Computed values

low-density a-InGaZnO₄ model with ρ = 5.53 g·cm⁻³, Ga atom (neighbours O at 1.82, 1.86, 1.90 and 1.91 Å; nearest metal In at 3.03 Å), quenched, defect-free, sample ID 4 by HSE06 ΔSCF on r²SCAN geometries (remark: not checked against measurements; a learned potential made the glass) -> XPS chemical shift ΔE_b of the Ga 2p level relative to its mean in the defect-free film 0.23 eV
amorphous Ga₂O₃ (a-Ga₂O₃), Ga atom (with a share of the trapped electrons; neighbours O at 1.87, 2.00, 2.02 and 2.16 Å; nearest metal Ga at 2.40 Å; 3.44 Å from the defect) at interstitial H (charge -1; as a hydroxyl; nearest metals Ga at 2.5 Å, Ga at 2.5 Å, Ga at 2.6 Å, Ga at 2.7 Å and Ga at 2.7 Å) by r²SCAN ΔSCF (remark: not checked against measurements; a learned potential made the glass; metals trap two of the electrons, and in HSE06 such forms are almost never as stable as charge +1; includes a lasting rearrangement of the glass; without the cell's charged background, about 0.2 eV higher per unit of positive charge) -> XPS chemical shift ΔE_b of the Ga 2p level relative to its mean in the defect-free film -0.51 eV